Simulation summary

Q: What does DFT-LDA give for Ag3In3Sn2 (Pm)?
A: The volume per atom is 22.3 Å^3/atom.